{"formula": "clean m-ZrO₂(1̄11)", "case": "N atom (bonded to H and 2 C, and to Zr of the surface) of intact adsorbed HNMe2, coverage 0.75 per nm²", "xc": "r²SCAN on r²SCAN+rVV10 geometries", "Bader charge on N in the ground state [e]": -1.24, "Bader charge on N in the core-hole state, including the charge of the hole [e]": -1.24, "gain in QTAIM electron population of the adsorbate due to the core hole (exaggerates the charge transfer)": 0.17}
{"formula": "TiN(111) with a complete O monolayer at the would-be N positions and 1/3 ML of H bound to O", "case": "N atom (in C12H35HfN4; bonded to 2 C and Hf) of reacted Hf(NEtMe)4 (turned into C12H35HfN4 (with H3 from the slab, on O)), coverage 0.62 per nm²", "xc": "r²SCAN on r²SCAN+rVV10 geometries", "remark": "an idealized termination; other products may be lower; the hole is probably overscreened in this small cell; a charge-transfer final state, so the main line may lie higher", "Bader charge on N in the core-hole state, including the charge of the hole [e]": -1.19, "gain in QTAIM electron population of the adsorbate due to the core hole (exaggerates the charge transfer)": 0.70}